DFT results

With a mean-field microkinetic model on r²SCAN+rVV10//rev-vdW-DF2 (worse than guessing on published processes), we obtain for plasma-free ALD of Ru on Ru(0001) with Ru(CH2=CHCH=CH2)(C6H5C2H5) pulsed first, NH3 second and H2 third (doses: 10 Pa for 2 s then 100 Pa for 10 s then 100 Pa for 10 s, with 5 s purges, PhEt: ethylbenzene) (remark: this model missed its lab check; the precursor already loosens a ligand as it lands; the model has no sink for the precursor's carbon, so any that stays limits growth; no growth of Ru, with solid C favoured; that may be false, as this functional puts deposition too far uphill) a net Ru loading per cycle at T = 100 °C of 0.00 atoms/nm² and a net Ru loading per cycle at T = 200 °C of 0.00 atoms/nm².